{"formula": "(001) α-Sn surface", "sg": "Fd-3m, #227", "case": "H-terminated 6.5 Å slab", "xc": "DFT-PBEsol", "film thickness t between the outermost non-hydrogen atom centers [Å]": 4.787, "minimum interatomic distance excluding H atoms [Å]": 2.803}
{"formula": "2H-SiC", "sg": "P63mc", "case": "(10-10) surface, 5.3 Å film, hydrogen-capped", "xc": "DFT-r2SCAN", "film thickness t between the outermost non-hydrogen atom centers [Å]": 3.503, "minimum interatomic distance excluding H atoms [Å]": 1.869}
{"formula": "(010) SnSi2Ge3 surface", "sg": "Imm2, #44", "case": "H-terminated 6.1 Å slab", "xc": "DFT-PBEsol", "film thickness t between the outermost non-hydrogen atom centers [Å]": 4.216, "minimum interatomic distance excluding H atoms [Å]": 2.384}
{"formula": "(10-10) wurtzite GeC surface", "sg": "P6_3mc, #186", "case": "H-terminated 8.4 Å slab", "xc": "DFT-PBE", "film thickness t between the outermost non-hydrogen atom centers [Å]": 6.529, "minimum interatomic distance excluding H atoms [Å]": 1.978}
{"formula": "(111) Ge surface", "case": "H-terminated 13.0 Å slab", "xc": "DFT (LDA)", "film thickness t between the outermost non-hydrogen atom centers [Å]": 10.46, "minimum interatomic distance excluding H atoms [Å]": 2.426}
{"formula": "(001) Si surface", "sg": "C2/m, #12", "case": "H-terminated 4.7 Å slab", "xc": "DFT-PBEsol", "film thickness t between the outermost non-hydrogen atom centers [Å]": 4.324, "minimum interatomic distance excluding H atoms [Å]": 2.331}
{"formula": "(100) Ge5Sn surface", "sg": "I-4m2, #119", "case": "H-terminated 6.2 Å slab", "xc": "DFT-PBEsol", "film thickness t between the outermost non-hydrogen atom centers [Å]": 4.147, "minimum interatomic distance excluding H atoms [Å]": 2.439}
{"formula": "(100) GeSi5 surface", "sg": "Imm2, #44", "case": "H-terminated 5.8 Å slab", "xc": "DFT-PBEsol", "film thickness t between the outermost non-hydrogen atom centers [Å]": 3.874, "minimum interatomic distance excluding H atoms [Å]": 2.344}